Si-terminated bare CoSi2(111) surface (outermost trilayer Si-Co-Si), Si atom (in Cl5Si2; bonded to 3 Cl and Si) of reacted Si2Cl6 (split into Cl5Si2 (on Co) and Cl (on Co and Si)), surface coverage 0.91 nm⁻² by PBEsol ΔSCF on r²SCAN+rVV10 geometries (remark: its lab check passed, but had no case like this; other products may be lower) => BE(Si 2p3/2) relative to the Fermi edge with single-line experimental calibration 101.61 eV, silicon 2p3/2 core-electron binding energy shift (ΔCEBE) from the same level in the substrate 2.04 eV
Si(100)-p(2×2) (clean, buckled dimers), Si atom (in Cl5Si2; bonded to 2 Cl and Si, and to Si of the surface) of reacted Si2Cl6 (split into Cl5Si2 (on Si) and Cl (on Si)), surface coverage 0.85 nm⁻² by r²SCAN ΔSCF on r²SCAN+rVV10 geometries (remark: its lab check passed, but had no case like this; other products may be lower) => Si 2p3/2 XPS peak position on a binding-energy scale zeroed at the adsorbate-free surface's vacuum level and calibrated with one measured line 106.73 eV, silicon 2p3/2 core-electron binding energy shift (ΔCEBE) from the same level in the substrate 2.48 eV, initial-state Si 2p3/2 chemical shift referenced to the substrate signal 1.78 eV, relaxation contribution to the Si 2p3/2 chemical shift with respect to the substrate peak 0.70 eV
α-cristobalite SiO2(101) with 4.9 Q³ silanols/nm², Si atom (bonded to 2 Cl, and to O of the surface) of intact adsorbed SiCl2, surface coverage 0.61 nm⁻² by PBEsol ΔSCF on r²SCAN+rVV10 geometries (remark: its lab check passed, but had no case like this; at best metastable, as a reacted form is lower) => Si 2p3/2 XPS peak position on a binding-energy scale zeroed at the adsorbate-free surface's vacuum level and calibrated with one measured line 107.80 eV, silicon 2p3/2 core-electron binding energy shift (ΔCEBE) from the same level in the substrate -0.61 eV
clean (010)-oriented NiSi surface (Pnma convention, b shorter than a and c), Si atom (bonded to 3 H, and to 2 Ni of the surface; one of 2 alike) of intact adsorbed Si2H6, surface coverage 0.89 nm⁻² by r²SCAN ΔSCF on r²SCAN+rVV10 geometries (remark: its lab check passed, but had no case like this; the thin slab distorts; the surface is metastable, as it has a lower form; at best metastable, as a reacted form is lower) => BE(Si 2p3/2) relative to the Fermi edge with single-line experimental calibration 99.86 eV, silicon 2p3/2 core-electron binding energy shift (ΔCEBE) from the same level in the substrate 0.29 eV, initial-state Si 2p3/2 chemical shift referenced to the substrate signal -0.36 eV, relaxation contribution to the Si 2p3/2 chemical shift with respect to the substrate peak 0.65 eV
adsorbate-free β-Si3N4(0001), surface Si atom (bonded to 3 N, and to S of the adsorbate; 0.1 Å below the adsorbate-free surface's top heavy atom) beside reacted H2S (split into SH (on Si) and H (on N)), surface coverage 0.67 nm⁻² by HSE06 ΔSCF on r²SCAN+rVV10 geometries (remark: its lab check passed, but had no case like this; the surface is metastable, as it has a lower form; other products may be lower) => Si 2p3/2 XPS peak position on a binding-energy scale zeroed at the adsorbate-free surface's vacuum level and calibrated with one measured line 107.15 eV, silicon 2p3/2 core-electron binding energy shift (ΔCEBE) from the same level in the substrate 0.34 eV
clean AlN(10-10), Si atom (in SiH3; bonded to 3 H, and to N of the surface) of reacted SiH4 (split into SiH3 (on N) and H (on Al)), surface coverage 1.08 nm⁻² by r²SCAN ΔSCF on r²SCAN+rVV10 geometries (remark: its lab check passed, but had no case like this; other products may be lower) => Si 2p3/2 XPS peak position on a binding-energy scale zeroed at the adsorbate-free surface's vacuum level and calibrated with one measured line 106.30 eV
dimer-reconstructed Si0.5Ge0.5(100) bearing OH on Si and H on Ge in all dimers, in an alternating left-right pattern along the row, surface Si atom (bonded to O, Si and 2 Ge; 1.6 Å below the surface's top heavy atom; one of 2 alike) by PBEsol ΔSCF on r²SCAN+rVV10 geometries (remark: one random arrangement of the alloy) => Si 2p3/2 binding energy (referenced to the vacuum level, calibrated to one measured line) 104.56 eV, silicon 2p3/2 core-electron binding energy shift (ΔCEBE) from the same level in the substrate 0.79 eV